Calculated properties

wurtzite AlN (P63mc), Cr on Al's site, charge -2, spin 5/2, about C3v symmetry, nucleus: N with 3 Al at 1.82 Å and 1 Cr at 2.13 Å, 2.13 Å from the atom with the most spin / r²SCAN on HSE06 geometries (remark: in a test radical the isotropic part was over 25% off the all-electron value) / isotropic hyperfine parameter A_iso of ¹⁴N: -0.63 MHz / ¹⁴N dipolar HFCC A_dip (A∥ = A_iso + 2A_dip): -0.25 MHz
hexagonal gallium(III) nitride, Fe-on-Ga substitution next to an In-on-Ga substitution, charge 0, spin 5/2, about Cs symmetry, nucleus: N with 2 Ga at 1.93 Å, 1 Fe at 1.95 Å and 1 In at 2.10 Å, 1.95 Å from the atom with the most spin / r²SCAN on HSE06 geometries (remark: in a test radical the isotropic part was over 25% off the all-electron value) / isotropic hyperfine parameter A_iso of ¹⁴N: 7.19 MHz / ¹⁴N dipolar HFCC A_dip (A∥ = A_iso + 2A_dip): 0.92 MHz